## NiAgCu3 (space group Imm2), -3% biaxial strain in the (001) plane
r2SCAN+rVV10 results
average DOS within approximately ±0.2 eV of the Fermi level: 0.443 states/eV per atom

## tetragonal NbW5Ta2 (space group I4/mmm)
WC results
average DOS within approximately ±0.2 eV of the Fermi level: 0.472 states/eV per atom

## CsNaSn2Sb2 (space group P-3m1)
vdW-DF3-opt2 results
average DOS within approximately ±0.2 eV of the Fermi level: 0.483 states/eV per atom

## trigonal SrLaAg2Ge2 (space group P-3m1)
hybrid DFT (HSE06) results
remark: doubtful: it relaxed to a cell whose proportions differ from the given one's by over 8%
average DOS within approximately ±0.2 eV of the Fermi level: 0.489 states/eV per atom
VRH shear modulus G: 32.35 GPa
Young's modulus (Voigt–Reuss–Hill average): 81.28 GPa
elastic tensor component C11: 122.7 GPa
elastic tensor component C12: 32.66 GPa
elastic tensor component C13: 38.60 GPa

## tetragonal TaTiSi2As2 (space group P4mm)
r2SCAN+SOC results
average DOS within approximately ±0.2 eV of the Fermi level: 0.258 states/eV per atom

## cubic Co3NiMn4 (space group Im-3m)
hybrid DFT (HSE06) results
average DOS within approximately ±0.2 eV of the Fermi level: 0.719 states/eV per atom
spin polarisation of the electronic states near the Fermi level: -68.19 %
largest local magnetic moment (spin contribution): 3.789 Bohr magnetons

## tetragonal Hf3Ir2Cu (space group P4/mmm)
LAK results
average DOS within approximately ±0.2 eV of the Fermi level: 0.593 states/eV per atom

## hexagonal tungsten (space group P6/mmm)
DFT (r2SCAN) results
average DOS within approximately ±0.2 eV of the Fermi level: 1.302 states/eV per atom
average Fermi velocity: 3.529 10⁵ m/s

## trigonal TaWS2Se2 (space group P3m1)
HLE17 results
average DOS within approximately ±0.2 eV of the Fermi level: 0.479 states/eV per atom

## TiZrCN (space group R3m)
DFT (PBEsol) results
average DOS within approximately ±0.2 eV of the Fermi level: 0.299 states/eV per atom
average Fermi velocity: 6.667 10⁵ m/s
free-carrier plasma energy averaged over all directions: 6.085 eV
ab-plane unscreened plasma frequency: 5.986 eV
intraband plasma frequency ωp (E ∥ c): 6.278 eV
product of resistivity and electron mean free path, averaged over directions: 9.705 10⁻¹⁶ Ω m²

## tetragonal LaCoIrGe2 (space group I-4m2)
DFT (r2SCAN) results
average DOS within approximately ±0.2 eV of the Fermi level: 0.428 states/eV per atom
VRH shear modulus G: 77.38 GPa
Young's modulus (Voigt–Reuss–Hill average): 193.5 GPa
elastic tensor component C11: 236.3 GPa
elastic tensor component C12: 90.49 GPa
elastic tensor component C13: 89.31 GPa

## InAl3P4 (space group I4/mmm)
MS1 results
average DOS within approximately ±0.2 eV of the Fermi level: 0.401 states/eV per atom

## Zr2Si3 (space group Fdd2)
vdW-DF2 results
average DOS within approximately ±0.2 eV of the Fermi level: 0.530 states/eV per atom

## monoclinic NiTi (space group P21/m), under uniaxial strain of -2% in the [100] direction
HISS results
average DOS within approximately ±0.2 eV of the Fermi level: 0.216 states/eV per atom
average Fermi velocity: 4.372 10⁵ m/s
energy difference ΔE with respect to the unstrained lattice: 3.177 meV per atom
uniaxial stress (+ tensile, − compressive): -4.240 GPa

## NiCu2Zn3 (space group P4/mmm)
WC results
average DOS within approximately ±0.2 eV of the Fermi level: 0.362 states/eV per atom

## tetragonal Y2AuAg3 (space group P4mm)
mBEEF results
average DOS within approximately ±0.2 eV of the Fermi level: 0.362 states/eV per atom